TiNbO4 (titanium niobium oxide) [I-4m2] by r2SCAN meta-GGA => ΔH_f -3.02 eV/atom
Cu7Al [Fm-3m] by phonons alone in r2SCAN, at 300 K => electron mean free path λ at 300 K (r2SCAN, with any SOC correction) 24.3 nm, resistivity due to phonon scattering at 300 K, calculated with the r2SCAN functional and any correction for spin-orbit interaction 3.53 μΩ cm